Simulation summary

PBEsol predicts that the (11-20) surface of Zn2STe in R3m (8.1 Å film) has a mean distance to the nearest neighbour of 2.358 Å, a distance between the film's outermost nuclei of 7.007 Å and a shortest distance between two atoms of 2.260 Å.

PBE gives Mg3Au in #194 a lattice constant a of 4.697 Å, a lattice constant c of 8.584 Å, a density of 5.466 g/cm³, a mean distance to the nearest neighbour of 2.758 Å and a shortest distance between two atoms of 2.712 Å. In the lab, it shows a = 4.64 Å (hP8).